Computed values

Q: What does TASK give for a Si dangling bond (backed by two Si and one O) with added S near the interface of HfO2/SiO2 on Si(001) (0.6 Å into the Si from interface 1, the upper (001) face of Si against SiO2) (remark: one site in one model; a lower structure may be missing; the passivant also bonds to other atoms; its rebonding leaves an atom further out short of a bond; the same calculation in HSE06 missed its lab check)?
A: The transition level above valence band of Si (0/-1) is 0.16 eV.

Task: estimate the HSE06 hybrid DFT result for interstitial oxygen near the SiO2/Si(110) heterointerface (1.2 Å into the Si from interface 2, bonded to 2 Si at charge 0, bonded to 2 Si at charge -2) (remark: one site in one model; one charge is only metastable; its rebonding leaves an atom further out short of a bond; this method missed its lab check).
Answer: transition level above valence band of Si (0/-2) 2.41 eV, transition level below conduction band of Si (0/-2) -1.28 eV, transition level above valence band of amorphous SiO2 (0/-2) 6.01 eV and transition level below conduction band of amorphous SiO2 (0/-2) 1.47 eV

Task: estimate the TASK result for near-interface V_O in a Hf0.5Zr0.5O2/SiO2/Si(001) heterostructure (0.6 Å into the amorphous SiO2 from interface 2, the first interface of SiO2 with Hf0.5Zr0.5O2, at a site bonded to 2 Si) (remark: one site in one model; one charge is only metastable; the carrier is trapped on other atoms nearby; not converged with the cell's size; the same calculation in HSE06 missed its lab check).
Answer: transition level above valence band of Si (+1/0) -1.40 eV

Task: estimate the TASK result for a Si vacancy with added 2 H near the interface of HfO2 on Si(001) (3.1 Å into the Si from interface 1, the upper (001) face of Si against HfO2) (remark: one site in one model; one charge is only metastable; the passivant doesn't stay bonded at the defect; includes a wider rearrangement of the stack; its rebonding leaves an atom further out short of a bond; its depth differs with its charge; the same calculation in HSE06 missed its lab check).
Answer: transition level above valence band of Si (+4/0) -0.06 eV

Q: What does HISS give for an N vacancy with added H near the interface of Si3N4 on Si(001) (0.3 Å into the amorphous Si3N4 from interface 1) (remark: one site in one model; the passivant doesn't stay bonded at the defect; the defect moves or rebonds away from this site; includes a wider rearrangement of the stack; its depth differs with its charge; the same calculation in HSE06 missed its lab check)?
A: The transition level above valence band of Si (+2/0) is 1.07 eV.

Q: What does TASK give for a regular Si-Si bond with added 2 H near the interface of Si4O5N2 on Si(001) (1.0 Å into the Si from interface 1) (remark: one site in one model; one charge is only metastable; its rebonding leaves an atom further out short of a bond; the defect moves or rebonds away from this site; the same calculation in HSE06 missed its lab check)?
A: The transition level above valence band of Si (+1/0) is -1.23 eV.